Simulation summary

compound	space group	case	functional	remark	result	measured
calcium yttrium copper telluride CaYCuTe₃	P2₁/m, no. 11	(010) surface, 4.2 Å film	HSE06	-	ionization potential (IP) 5.50 eV	-
Cs₂WO₂F₄ (010)	C2/m, no. 12	6.1 Å film	HISS	-	conduction band minimum below the vacuum level 1.88 eV	-
wurtzite BP	P63mc	Sb substituting for P, 1 in 36	CAM-B3LYP+SOC	-	theoretical max. energy gap near EF 4.553 eV; theoretical E_LUMO − E_HOMO 4.553 eV	undoped BP (adamantine, F-43m): band gap 2.0 eV (300 K)
W₂Mo₃S₉Se	Cm, no. 8	2D sheet, 2 layers	TASK	doubtful	ionization potential (IP) 5.27 eV	-
K-Mg-Cd-Sn compound K₄MgCdSn₂	P-6m2, no. 187	-	PBEsol	-	elastic tensor component C44 9.72 GPa; Poisson's ratio (Voigt–Reuss–Hill average) 0.193; polycrystalline longitudinal sound velocity 3.059 km/s; aggregate shear-wave velocity VS 1.887 km/s; Debye temperature ΘD from the average sound velocity 188.9 K	-
BiIO₄	Pca2₁, no. 29	P_{O} (site 2 of 4), 1 in 16	r²SCAN+rVV10	-	net spin magnetic moment per cell 1 Bohr magnetons; maximum atom-resolved spin moment 0.460 Bohr magnetons	-
Pd-Ni-Ga compound PdNiGa	P4/nmm, no. 129	Zn_{Ga}, 1 in 8	r²SCAN+SOC	-	near-Fermi-level density of states (DOS, window half-width ≈ 0.4 eV) 0.616 states/eV per atom	-
Sc-Rh-Pt-In compound ScRhPtIn	I-4m2, no. 119	-	PBEsol	-	Debye temperature ΘD from the average sound velocity 321.1 K	-
copper platinum antimonide CuPtSb	Cmce, no. 64	-	optPBE-vdW	doubtful: it includes the strain energy of another functional's geometry	formation enthalpy -0.19 eV per atom	-
V₂CGe	R3m, no. 160	Va_{V}⁰ (site 1 of 2), 28-atom cell, from the pure elements	vdW-DF2	doubtful: it includes the strain energy of another functional's geometry	formation enthalpy 1.40 eV	-
barium lanthanum ruthenium oxide Ba₂LaRuO₆	R-3, no. 148	F_{O}, 1 in 18	r2SCAN	not the ground state	unit-cell edge length a 6.063 Å; c lattice constant 14.81 Å; mean dopant–nearest-neighbour distance 2.169 Å; per-atom volume change ΔV/V0 0.552 %	-
Ag₂Al₂STe₃	P1, no. 1	-	PET-OMAD-S+D3(BJ) (machine-learned potential)	-	atomic volume 25.9 Å3/atom	-
CsLi₃Ta₃NbS₁₂	R-3, no. 148	-	MACE-MPA-0 (machine-learned potential)	doubtful: the cell and its end members may not have kept one structure	formation energy referenced to the Im-3 phases of CsLi₃Ta₄S₁₂ and CsLi₃Nb₄S₁₂ 1.339 meV atom⁻¹	-
ordered Sr₀.₅Ca₀.₅Bi₃	P4/mmm, no. 123	In_{Bi} (next to 8 Bi and 4 Sr), 1 in 24	LAK	doubtful: it includes the strain energy of another functional's geometry	substitution energy E_sub -0.26 eV	-
iron copper antimonide Fe₃CuSb₁₂	R-3, no. 148	-	r2SCAN	-	unit-cell edge length a 12.92 Å; c lattice constant 7.953 Å	-
Hg₅S₂Se₂Te (100)	I-4m2, no. 119	8.7 Å film	vdW-DF3-opt2	-	conduction band minimum below the vacuum level 4.96 eV	-
Ba-Sr-Zn-Al compound BaSrZnAl	R3m, no. 160	-	HSE12	-	theoretical band gap Eg 0.00 eV	-
barium copper silicide BaCu₂Si	P6₃/mmc, no. 194	(10-10) surface, 3.6 Å film	PBEsol	-	theoretical band gap Eg 0.00 eV	-
TeAsCl	P3m1, no. 156	2D sheet, 1 layer	PET-MAD-S 1.6+D3(BJ) (machine-learned potential)	-	energy of cleavage 0.40 J m⁻²	-
copper nickel oxide Cu₂NiO₃	Pmmn, no. 59	(010) surface, 4.7 Å film	LDA	not the ground state; doubtful	net magnetization 0.03 μB/atom	-
Eu₃B₂O₆	R-3c, no. 167	-	r²SCANh	-	theoretical max. energy gap near EF 1.696 eV; theoretical E_LUMO − E_HOMO 1.696 eV; maximum atom-resolved spin moment 6.822 Bohr magnetons	-
rhodium indium gallium sulfide Rh₃InGaS₂	R-3m, no. 166	-	HSE06	doubtful: the cell and its end members may not have kept one structure	formation energy referenced to the R-3m phases of Rh₃In₂S₂ and Rh₃Ga₂S₂ 3.986 meV atom⁻¹	-
potassium lithium oxide KLiO	Cmce, no. 64	(001) surface, 12.8 Å film	HSEsol	-	conduction band minimum below the vacuum level 1.74 eV	-
ScSb3Se4Te2	Pm	-	GLLB-SC	-	hole eff. mass (directional harmonic avg.) 0.252 m_e	-
CuAgBiO3	Pc	-	AM05	doubtful: it includes the strain energy of another functional's geometry	formation energy referenced to the Pc phases of Ag₂BiO₃ and Cu₂BiO₃ 19.70 meV atom⁻¹	-
LiLa2FeO6	R-3	-	PBEsol+SOC	not the ground state	maximum atom-resolved spin moment 2.289 Bohr magnetons; largest orbital moment magnitude on any atom 0.001 Bohr magnetons	-
yttrium tantalum germanide YTaGe	I4/mmm, no. 139	Hf_{Ta}, 1 in 10	PBEsol	-	substitution energy E_sub -0.22 eV	-
Mg-Au-Bi compound MgAu₂Bi	P4/mmm, no. 123	(110) surface, 4.8 Å film	PBEsol+D3	-	near-Fermi-level density of states (DOS, window half-width ≈ 0.2 eV) 0.478 states/eV per atom	-
barium strontium oxide BaSr₂O₃	Immm, no. 71	(100) surface, 9.2 Å film	r2SCAN	-	surface energy 1.17 J m⁻²	-
Y-Rh-Sn compound YRh₂Sn	I4/mmm, no. 139	(100) surface, 8.9 Å film	TM	doubtful: it includes the strain energy of another functional's geometry	surface energy 1.53 J m⁻²	-
Fe5Ga	Cmmm	(100) surface, 3.9 Å film	HSE06	doubtful: it includes the strain energy of another functional's geometry	surface energy 1.89 J m⁻²	-
hafnium copper germanide Hf₂CuGe	-	(010) thin film, about 8 Å thick (on the ordered crystal's own axes), with Ni for the outermost Cu	PBEsol	-	near-Fermi-level density of states (DOS, window half-width ≈ 0.2 eV) 0.727 states/eV per atom	-